Calculations on ZrSe2 (C2/m) with DFT-r2SCAN yield an energy of formation of -1.4 eV/atom.

Calculations on the CuRuYLa(110) surface (F-43m) (9.8 Å thick film) with DFT-r2SCAN yield a surface energy of 1.0 J/m2.